Calculated properties

r2SCAN+rVV10 predicts that La6Bi3As2Te (C2/m) has a DOS at the Fermi level (SOC included) of 0.25 per eV per atom. r2SCAN predicts that SrBaGeO₄ (P2₁/m) has a d_NN(Ge–O) of 1.76 Å, a d_NN(Sr–O) of 2.49 Å and a d_NN(Ba–O) of 2.66 Å. r2SCAN+rVV10 predicts that In₃Dy₂NdSe₆ (C2/m) (remark: 4f levels left out) has a ΔE_hull of 55 meV atom⁻¹ and a density ρ of 6.25 g/cm3. r2SCAN predicts that Y₂BaK₇B₁₅O₃₀ (R32) has a heat of formation of -2.7 eV atom⁻¹. r2SCAN predicts that Y5ScPd6 (Immm) has a width of the hyperbolic frequency range of 0.00 eV and an average interband dielectric loss factor ε″ over the 800–2500 nm band of 8.5. r2SCAN+rVV10 gives CuH2P2O7 (C2/c) a heat of formation of -1.8 eV atom⁻¹. r2SCAN predicts that PdAg2Au (I4/mmm) has an occupation n_4d per Pd atom of 9.5, a palladium 4d band centre (filled states only, Fermi level at zero) of -2.07 eV, an occupation n_4d per Ag atom of 9.9, a silver 4d band centre (filled states only, Fermi level at zero) of -4.46 eV, an occupation n_5d per Au atom of 9.8 and a gold 5d band centre (filled states only, Fermi level at zero) of -4.15 eV. r2SCAN predicts that Ga₃Cu₂Zr (Cmmm) has an occupation n_4p per Ga atom of 2.3 and a gallium 4p band centre (filled states only, Fermi level at zero) of -3.68 eV. r2SCAN predicts that AgCuF3 (P-1) has an avg. Bader charge (Ag) of 0.81 e, an avg. Bader charge (Cu) of 1.40 e and an avg. Bader charge (F) of -0.74 e. r2SCAN predicts that Rh₆CoFe (P4/mmm) has a Fe 3d PDOS at E_F (states/eV/Fe atom) of 0.35, a Co 3d PDOS at E_F (states/eV/Co atom) of 0.68 and a Rh 4d PDOS at E_F (states/eV/Rh atom) of 0.82. r2SCAN gives In₆ScLa (P4/mmm) an ε_2 at 0.5 eV excluding the intraband (Drude) term of 63, an ε_2 at 0.75 eV excluding the intraband (Drude) term of 37, an ε_2 at 1 eV excluding the intraband (Drude) term of 38, an ε_2 at 1.25 eV excluding the intraband (Drude) term of 43, an ε_2 at 1.5 eV excluding the intraband (Drude) term of 38 and an ε_2 at 2 eV excluding the intraband (Drude) term of 24. r2SCAN gives MgGeP₂O₈ (C2/m) a main component V_zz of the EFG tensor at Mg of -3.40 ×10²¹ V/m², an asymmetry parameter of the electric field gradient at Mg of 0.39, a size of the Mg NMR quadrupolar coupling C_Q of 16.3 MHz, a Mg NQR frequency ν_NQR (highest line) of 4.77 MHz, a main component V_zz of the EFG tensor at Ge of -6.66 ×10²¹ V/m² and an asymmetry parameter of the electric field gradient at Ge of 0.18. r2SCAN gives CaPtIn5 (P4/mmm) a theoretical band gap E_g of 0.0 eV. r2SCAN+rVV10 gives C₁₁H₁₂Cl₂N₂S₂ (Fdd2) an occupation n_2p per C atom of 2.8, a band center ε_2p − E_VBM of occupied C states of -5.35 eV, an occupation n_1s per H atom of 0.6, a band center ε_1s − E_VBM of occupied H states of -6.37 eV, an occupation n_2p per N atom of 3.4 and a band center ε_2p − E_VBM of occupied N states of -6.85 eV. r2SCAN+rVV10 shifted to the HSE06 gap gives C4H4Br4O4Pb3 (Pbcn) a refractive index n (λ → ∞) of 2.11, a high-frequency dielectric constant ε_∞ of 4.45, an optical constant n at 589 nm of 2.19, a Δn(λ → ∞) of 0.012, a Δn(589 nm) of 0.021 and an Abbe coefficient of 18. r2SCAN predicts that AlCa₆Si₂ (Immm) has an avg. Bader charge (Ca) of 1.23 e, an avg. Bader charge (Al) of -2.47 e and an avg. Bader charge (Si) of -2.18 e. r2SCAN gives CoV₅ (Cmmm) an ε_2 at 0.5 eV excluding the intraband (Drude) term of 94, an ε_2 at 0.75 eV excluding the intraband (Drude) term of 63, an ε_2 at 1 eV excluding the intraband (Drude) term of 46, an ε_2 at 1.25 eV excluding the intraband (Drude) term of 37, an ε_2 at 1.5 eV excluding the intraband (Drude) term of 34 and an ε_2 at 2 eV excluding the intraband (Drude) term of 26. r2SCAN+rVV10 gives C14H24Ag2F4O4S4 (P-1) an elastic tensor component C11 of 21.6 GPa, an elastic tensor component C12 of 10.1 GPa, an elastic tensor component C13 of 12.0 GPa, an elastic tensor component C22 of 28.8 GPa, an elastic tensor component C23 of 12.9 GPa and an elastic tensor component C33 of 32.0 GPa. r2SCAN+rVV10 gives AgYCaTe₃ (P2₁/m) a theoretical lowest direct energy gap with spin–orbit effects of 0.80 eV. r2SCAN predicts that Na3CrNp2N6 (C2/m) has a spontaneous magnetization of 0.37 T. r2SCAN predicts that Zn₃SrK₂F₁₂ (R-3m) has a net magnetization of 0.1 μB/atom. r2SCAN gives LiAgB₂F₈ (P-3m1) an elastic tensor component C11 of 74.6 GPa, an elastic tensor component C12 of 39.0 GPa, an elastic tensor component C13 of 24.4 GPa, an elastic tensor component C33 of 46.8 GPa, an elastic tensor component C44 of 15.5 GPa and an elastic tensor component C14 of -2.7 GPa. r2SCAN gives Al₂VNb (I4/mmm) an occupation n_4d per Nb atom of 4.5, a niobium 4d band centre (filled states only, Fermi level at zero) of -2.27 eV, an occupation n_3d per V atom of 3.9, a vanadium 3d band centre (filled states only, Fermi level at zero) of -1.72 eV, an occupation n_3p per Al atom of 2.3 and an aluminum 3p band centre (filled states only, Fermi level at zero) of -3.51 eV. r2SCAN predicts that Pd₃SrP (P4mm) has a volume-normalized absorption cross section of a small nanosphere in water (400–700 nm) of 18 μm²/μm³ and a volume-normalized absorption cross section of a small nanosphere in water (700–1350 nm) of 6.0 μm²/μm³. r2SCAN gives GaAuY₂ (P4/mmm) an unscreened Drude plasma frequency ħω_p of 4.42 eV, a lowest volume plasmon energy E_p of 12.61 eV, a Q_LSP (−ε′/ε″) at 633 nm of 0.27, an absorptance averaged over the solar spectrum in the opaque limit of 42 %, a T_lum (film thickness 10 nm) of 26 % and a width of the hyperbolic frequency range of 0.00 eV. r2SCAN+rVV10 gives beta-rhenium(IV) chloride (P2/c) an elastic tensor component C11 of 71.3 GPa, an elastic tensor component C12 of 8.9 GPa, an elastic tensor component C13 of 10.5 GPa, an elastic tensor component C22 of 23.9 GPa, an elastic tensor component C23 of 7.1 GPa and an elastic tensor component C33 of 26.7 GPa. r2SCAN gives VCrPt2 (P4/mmm) a size of the Cr NMR quadrupolar coupling C_Q of 1.79 MHz and a Cr NQR frequency ν_NQR (highest line) of 0.895 MHz. r2SCAN predicts that Ag2Rh3O8 (C2/m) has a highest spin moment in any atom-centred sphere of 0.48 μB. r2SCAN+rVV10 predicts that Hf₂MgCs₂Te₆ (C2/m) has an atomic volume of 37 Å^3/atom. r2SCAN predicts that 193Ir Mössbauer spectroscopy of IrFeAs₄ (P2/m) has an isomer shift (IS) at the Ir site relative to Ir metal of -0.38 mm/s. r2SCAN gives Ni₉La₃Si₂ (Immm) an avg. Bader charge (La) of 1.42 e, an avg. Bader charge (Ni) of -0.47 e and an avg. Bader charge (Si) of 0.00 e. r2SCAN+rVV10 predicts that LuKGeS₄ (P2₁) has a hole mass along the b-axis of 0.38 mₑ, a m_h at 7° to [100] of 4.5 mₑ and a m_h* (7° from c*) of 13 mₑ.